{"formula": "SnGe5Si8", "sg": "Cm", "case": "neutral Ge-site vacancy (V_Ge) (next to 1 Ge, 1 Si and 2 Sn), supercell of 42 atoms", "xc": "DFT-HSE06", "remark": "doubtful: the moment doesn't fit the electron count, so bands are partly filled on this k-mesh", "theoretical gap between filled and empty levels [eV]": 0.000, "net spin moment of the cell [μB]": 0.750, "largest spin moment on one atom [μB]": 0.250}
{"formula": "CdHg5Se2Te4", "sg": "Cm", "xc": "TASK", "theoretical gap between filled and empty levels [eV]": 0.016}
{"formula": "In4Ga3Sb7", "sg": "Imm2", "xc": "DFT-r2SCAN", "theoretical gap between filled and empty levels [eV]": 0.038}
{"formula": "Cs3MnCl5", "sg": "I4/mcm", "case": "neutral Cl interstitial (Cl_i), supercell of 36 atoms", "xc": "DFT-PBEsol", "theoretical gap between filled and empty levels [eV]": 0.781}
{"formula": "Sn2Ge7Si3", "sg": "Cm", "case": "Al substituting for Sn (next to 3 Ge and 1 Si), 1 in 6", "xc": "DFT-r2SCAN", "theoretical gap between filled and empty levels [eV]": 0.000}
{"formula": "Mo4SSe2Te5", "sg": "P3m1", "case": "neutral F interstitial, 36-atom cell", "xc": "HISS", "remark": "doubtful: the run may have ended in a false, metastable or unconverged electronic or spin state", "theoretical gap between filled and empty levels [eV]": 0.000, "net spin moment of the cell [μB]": 0.500, "largest spin moment on one atom [μB]": 1.002}
{"formula": "cubic calcium metasilicate perovskite", "sg": "Pm-3m", "case": "substitutional Y impurity at the Ca site (Y_Ca), 12.5% Y doping", "xc": "DFT-HSE06", "theoretical gap between filled and empty levels [eV]": 0.000}
{"formula": "KAgRuCl6", "sg": "P312", "case": "Se substituting for Cl, 5.56% Se", "xc": "DFT-HSE06", "theoretical gap between filled and empty levels [eV]": 0.846, "net spin moment of the cell [μB]": 5, "largest spin moment on one atom [μB]": 1.546}
{"formula": "In4GaAs2Sb3", "sg": "I-4m2", "case": "neutral In-on-Sb antisite (site 1 of 2), 30-atom cell", "xc": "DFT (LDA)", "theoretical gap between filled and empty levels [eV]": 0.000}
{"formula": "Sb2STe2", "sg": "R-3m", "case": "substitutional As impurity at the Sb site (As_Sb), 1-in-14 replacement", "xc": "DFT (LDA)", "theoretical gap between filled and empty levels [eV]": 0.110}
{"formula": "strontium tungstate (SrWO4)", "sg": "C2/c", "case": "substitutional Pt impurity at the W site (Pt_W), 1-in-4 replacement", "xc": "DFT-HSE06", "theoretical gap between filled and empty levels [eV]": 1.657, "net spin moment of the cell [μB]": 2, "largest spin moment on one atom [μB]": 0.591}
{"formula": "KVS2O8", "sg": "C2/m", "xc": "DFT-HSE06", "theoretical gap between filled and empty levels [eV]": 2.824, "largest spin moment on one atom [μB]": 1.675}
{"formula": "La2Cd2PSbO2", "sg": "P4mm", "case": "substitutional Sn impurity at the Sb site (Sn_Sb), 1-in-4 replacement", "xc": "r2SCANh", "theoretical gap between filled and empty levels [eV]": 0.000, "largest spin moment on one atom [μB]": 0.246}
{"formula": "SnGe7", "sg": "P-4m2", "case": "neutral Sn-site vacancy (V_Sn), supercell of 32 atoms", "xc": "DFT-HSE06", "theoretical gap between filled and empty levels [eV]": 0.000}
{"formula": "β-Ga2O3", "sg": "C2/m", "case": "P substituting for Ga (6-fold site), 1 in 16", "xc": "HSE12", "theoretical gap between filled and empty levels [eV]": 2.658}
{"formula": "rock-salt barium oxide", "sg": "Fm-3m", "case": "substitutional Zr impurity at the Ba site (Zr_Ba), 1-in-16 replacement", "xc": "DD-r2SCANH", "theoretical gap between filled and empty levels [eV]": 0.000}